| compound | case | method | remark | computed Eg (direct) [eV] |
|---|---|---|---|---|
| PTeSbSe2 | sheet | HSE06 hybrid DFT | doubtful: the step to a band edge, which was taken from another method's bands, may not hold here | 0.609 |